{"formula": "Zr₅Sn₃C", "sg": "P6₃/mcm", "xc": "PBE", "calculated band gap [eV]": 0.00}
{"formula": "CsICl", "sg": "I4/mmm", "xc": "r2SCAN+rVV10", "density [g/cm³]": 3.74, "energy above competing phases [meV/atom]": 16, "cohesive energy [eV/atom]": 2.73}
{"formula": "Ba₃In₂O₅Cl₂", "sg": "I4/mmm", "xc": "r2SCANh", "calculated band gap [eV]": 2.96}
{"formula": "Mg₂ScAlSe₅", "sg": "P3m1", "xc": "r2SCAN+rVV10", "volume [Å³/atom]": 22.7}
{"formula": "TaNbB2O8", "sg": "I-4m2", "xc": "HSE06", "calculated least direct gap [eV]": 4.60}
{"formula": "SnTa₂MoS₆", "sg": "P6₃22", "xc": "r2SCAN with spin-orbit coupling", "spin splitting at the valence edge in r2SCAN [meV]": 0.000, "Rashba coefficient of the valence edge in r2SCAN [eV Å]": 0.05, "share of the valence edge's spins on one axis in r2SCAN [%]": 49, "overall share of the valence edge's spins on one axis in r2SCAN [%]": 49, "spin splitting at the conduction edge in r2SCAN [meV]": 27}
{"formula": "KSi₃O₂N₃", "sg": "R3", "xc": "r2SCAN", "density [g/cm³]": 3.40, "energy above competing phases [meV/atom]": 185, "cohesive energy [eV/atom]": 5.55}
{"formula": "CaPd₂Si", "sg": "Pnma", "xc": "r2SCAN", "energy of formation [eV/atom]": -0.85}
{"formula": "Fe3BeSi3", "sg": "I4mm", "xc": "r2SCAN", "density [g/cm³]": 6.28, "energy above competing phases [meV/atom]": 17, "cohesive energy [eV/atom]": 4.80, "states at Fermi level [per eV per atom]": 0.10}
{"formula": "ZnThN₂", "sg": "P4/nmm", "xc": "r2SCAN", "calculated band gap [eV]": 1.52}
{"formula": "SbO₂F", "sg": "P2₁/c", "xc": "HSE06", "calculated least direct gap [eV]": 3.32}
{"formula": "Hf₅TaFeIn", "sg": "P4mm", "xc": "r2SCAN", "energy of formation [eV/atom]": -0.07}
{"formula": "Cs₂Ba₂U₂O₉", "sg": "P1", "case": "without spin polarization", "xc": "r2SCAN", "energy of formation [eV/atom]": -3.04}
{"formula": "LiH₅TeO₆", "sg": "P1", "case": "without spin polarization", "xc": "r2SCAN+rVV10", "energy of formation [eV/atom]": -1.22}
{"formula": "CoVF₈", "sg": "P2₁", "xc": "r2SCAN+rVV10", "volume [Å³/atom]": 12.9}
{"formula": "LiScF₄", "sg": "I-4m2", "xc": "r2SCAN", "volume [Å³/atom]": 12.8}